Calculations on a Σ11(113) grain boundary in Ir with O in hole 1 with PET-MAD (a learned potential) yield a GB segregation energy E$_{seg}$ per defect of -1.38 eV, a γ$_{GB}$ of -1.34 J m-2 and an excess volume V$_{ex}$ of 0.894 angstrom.

Calculations on a Σ5(310) grain boundary in Mo with C in hole 1 and O in hole 3 and C for its tight atom with r2SCAN (CP2K, on a learned potential's structure, mesh ang: 28, transmission mesh ang: 130) yield a resistance-area product of 1.581 fΩ m².

With HSE06+SOC, we obtain for the Ga_Si defect coordinated to 1 Ti and 4 Si at site 4 in plane 2 of Si/a-Ti$_{0.50}$Si$_{0.50}$ junction sample 19 a segregation energy ΔE$_{seg}$ vs. bulk of -1.07 eV and a change in electron Schottky barrier height of 0.349 eV.

With PET-MAD (a learned potential), we obtain for atomic oxygen on the Ir(111) surface following a 1000 L O$_{2}$ exposure at 400 K a ΔE$_{ads}$ for the last O atoms to adsorb of -2.13 eV and an average O adsorption energy of -2.43 eV.

With PET-MAD (a learned potential, unrelaxed), we obtain for the arsenic dopant replacing silicon at site 3 of plane 1, next to 1 Ti, 1 Ge and 2 Si atoms, at the interface between Si$_{0.5}$Ge$_{0.5}$ and amorphous Ti$_{0.50}$(Si,Ge)0.50 (sample 1) a segregation energy ΔE$_{seg}$ vs. bulk of -0.697 eV.

Calculations on the phosphorus jump along Si(IV)-O-Si(IV) in amorphous SiO$_{2}$ model A (across bridge 1, Si-O-Si bond angle of 119°) with HSE06 (VASP, on relaxed structures) yield a hop reaction energy (E$_{FS}$ − E$_{IS}$) of -0.149 eV and an activation barrier E$_{a}$ for the diffusion jump of 1.03 eV.

Calculations on Ir Σ27(115) GB (form 2) + Si_i (site 1) with PET-MAD (a learned potential) yield a GB segregation energy E$_{seg}$ per defect of -1.16 eV, a γ$_{GB}$ of 0.549 J m-2 and an excess volume V$_{ex}$ of 0.711 angstrom.

Calculations on boron diffusion via the Si⁰–Si²⁺–O pathway at the SiO$_{2}$/Si(110) interface (model E, entry 21, d(Si–Si) = 2.37 Å, ∠Si–O–Si = 134°, charge q = +1) with HSE yield a formation energy relative to the equally charged host, with the atom's chemical potential taken in crystalline Si of 0.965 eV, a hop reaction energy (E$_{FS}$ − E$_{IS}$) of 0.858 eV and an activation barrier E$_{a}$ for the diffusion jump of 2.19 eV.

Calculations on S for Si in the film (site 8, with 9 Ti and 1 Si as neighbours) at a contact of amorphous Ti0.50Si0.50 on Si, sample 14 with r2SCAN (VASP, relaxed) yield a segregation energy ΔE$_{seg}$ vs. bulk of -2.59 eV, a change in electron Schottky barrier height of 0.048 eV and a ΔV (doped − undoped) of 2.23 Å^3.

With r²SCAN, we obtain for Ga_Si at the a-Zr$_{0.50}$Si$_{0.50}$/Si contact (plane 3, site 1, 4 Si neighbours, sample 3) a ΔV (doped − undoped) of -0.272 Å^3, a residual ΔE after dopant removal of 3e-05 eV and a magnitude of the volume change remaining once the dopant is removed of 0.039 Å^3.

With PET-MAD (a learned potential), we obtain for Ge hopping along Si⁴⁺-O-Si⁴⁺ in amorphous SiO2 with an oxygen vacancy (across 44: Si-O-Si 162°) at +4.0% strain a defect formation energy relative to the atom in c-Si of 3.13 eV and a hop reaction energy (E$_{FS}$ − E$_{IS}$) of -0.189 eV.

Calculations on a Σ5(310) grain boundary in Mo with O in hole 1 with r2SCAN (our DFT code, on a learned potential's structure) yield a resistance-area product of 1.000 fΩ m².

With PET-MAD (a learned potential), we obtain for adsorbed oxygen on a single-layer Li skin on Ag(111) (slab strained by +2.5%) an O chemisorption energy at 1/4 ML of -4.85 eV, an O adsorption energy (θ = 1/4 → 1/2 ML) of -5.39 eV, an oxygen adsorption energy for the coverage step from 1/2 to 1 ML of -1.46 eV and a frequency of the oxygen vibration normal to the surface at 1/4 ML coverage of 239 cm-1.

With PET-MAD (a learned potential), we obtain for oxygen on Ni(111) at +2% strain an O chemisorption energy at 1/4 ML of -3.68 eV, an O adsorption energy (θ = 1/4 → 1/2 ML) of -2.82 eV, an oxygen adsorption energy for the coverage step from 1/2 to 1 ML of -1.15 eV and a frequency of the oxygen vibration normal to the surface at 1/4 ML coverage of 520 cm-1.

With r2SCAN (our DFT code, four layers), we obtain for O/Pt/Pt/Pd(111) at -2% strain an O chemisorption energy at 1/4 ML of -1.01 eV and a Δφ(θ = 1/4 ML) of 0.03 eV.

Calculations on Ge hopping along Si¹⁺-Se(for O)-Si⁴⁺ at a Si(110)/SiO2 interface, model A (across 28: Si-O-Si 150°) at +4.0% strain with r2SCAN (VASP, on a learned potential's structure, spin orbit: False) yield a hop reaction energy (E$_{FS}$ − E$_{IS}$) of -0.0989 eV and an activation barrier E$_{a}$ for the diffusion jump of 0.698 eV.